Calculated properties

r2SCAN predicts that tetragonal CaLa3Zn2 (space group No. 123) has a reflectivity (450 nm) of 63 %, a reflectivity (550 nm) of 59 %, a reflectivity (633 nm) of 64 % and a reflectivity (650 nm) of 64 %.
r2SCAN+U predicts that monoclinic Zn2MnWO6 (space group No. 14) has an electron effective mass for density of states calculations of 2.5 m_e, a 300 K effective density of conduction-band states NC of 9.8e+19 per cm³, a ΔE to next CB (same spin) of 0.00 eV, a hole effective mass mp* of 4.7 m_e, a valence band DOS mass of 7.9 m_e and an effective valence band density of states (300 K) of 5.6e+20 per cm³.
r2SCAN+rVV10 gives monoclinic Tl3ErSc2Te6 (space group No. 12) an effective hole mass along the ab-plane normal of 0.13 m_e, a hole effective mass along [100] of 0.28 m_e and a hole effective mass along the b axis of 0.28 m_e.
r2SCAN gives rhombohedral Ti4Co7Sn6 (space group No. 166) a Fermi-level density of states g(EF) in the presence of SOC of 0.44 per eV per atom.